DFT results

We ran r²SCAN on HSE06 geometries on a Zn dopant on an Y site (Zn_Y) in cubic O₃Y₂ (charge +1, spin 1, on the Y site with 6 O at a mean 2.28 Å, about C2 symmetry, nucleus: Y with 6 O at 2.24 to 2.33 Å, 2.26 Å from the atom with the most spin, mean of 2 alike) (remark: a lower, rearranged state exists; the isotropic part lacks core polarization) and found that its isotropic part of the ⁸⁹Y hyperfine tensor is 4.21 MHz and its axial component b of the ⁸⁹Y hyperfine tensor (where A∥ = a + 2b) is 0.09 MHz.